When N2H4* → 2 NH2* on C6H6-precovered Mo(110) (1.7 C6H6/nm²) (simulation cell of 1.75 nm² in the surface plane) is calculated with rev-vdW-DF2, the N-N distance in the transition state (breaking bond) is 1.75 Å, the magnitude of the transition state's imaginary frequency (rigid slab) is 578 cm-1, the net Bader charge on the adsorbate in the transition state is -0.23 e and the zero-point correction to the forward barrier is -0.09 eV.